Crystal  Space group  System  Theory  Lattice thermal conductivity within one 100 nm grain (a) [W/(m K)]  Lattice thermal conductivity within one 100 nm grain (b) [W/(m K)]  Lattice thermal conductivity within one 100 nm grain (c) [W/(m K)]
CrCaLiF6  P-31c  for T = 300 K  r²SCAN+U  3.2  3.2  3.4
SrZnCl4  I41/a  at 300 K  r²SCAN+rVV10  1.3  1.3  1.0